First-principles data

compound & symmetry & method & result \\
\hline
BaTiIr & P4/nmm & r2SCAN & imaginary part of the dielectric constant due to interband transitions at 3 eV 7.7; imaginary part of the dielectric constant due to interband transitions at 5 eV 7.8 \\
Ca2SnRuO6 & P21/c & r2SCAN & m*_h,b 9.9 mₑ; effective hole mass m_h parallel to [10−1] 16 mₑ; hole effective mass m_h* at 21° from the (100) normal 24 mₑ \\
Sc2Ni3Si & P6_3/mmc & r2SCAN & imaginary part of the dielectric constant due to interband transitions at 0.5 eV 82; imaginary part of the dielectric constant due to interband transitions at 0.75 eV 51; imaginary part of the dielectric constant due to interband transitions at 1 eV 38; imaginary part of the dielectric constant due to interband transitions at 1.25 eV 30; imaginary part of the dielectric constant due to interband transitions at 1.5 eV 27; imaginary part of the dielectric constant due to interband transitions at 2 eV 20 \\
K2CaCu3F12 & C2/m & r2SCAN & mean atomic volume 14.3 Å^3/atom \\
TiRhPdZn & I-4m2 & r2SCAN & shortest Rh–Zn bond length 2.66 angstrom; shortest Ti–Pd bond length 2.66 angstrom; shortest Ti–Rh bond length 2.66 angstrom \\
SrCo2(AsO4)2 & P-1 & r²SCAN+U & net magnetic moment μ 0.00 Bohr magnetons per atom \\
MgGaCrO4 & P4122 & r²SCAN+U & bulk modulus divided by modulus of rigidity 2.27; speed of longitudinal sound waves 7.85 km s⁻¹; sound velocity v_T (shear mode) 4.14 km s⁻¹; average sound speed v_avg 4.63 km s⁻¹; Debye temp. 631 K; minimum lattice thermal conductivity κ_min 1.9 W m⁻¹ K⁻¹ \\
Sb3As2 & R-3m & r²SCAN+rVV10 & ratio of absorption cross-section to particle volume for a small sphere suspended in water at wavelengths of 400 to 700 nm 2.8 μm²/μm³; ratio of absorption cross-section to particle volume for a small sphere suspended in water at wavelengths of 700 to 1350 nm 0.72 μm²/μm³ \\